{"formula": "CeNBr", "sg": "P4/nmm", "xc": "r²SCAN", "density [g/cm³]": 5.92, "cohesive energy [eV/atom]": 5.33}
{"formula": "LiHfPd2Sb2", "sg": "I-42d", "xc": "GGA-PBE", "theoretical band gap [eV]": 0.00}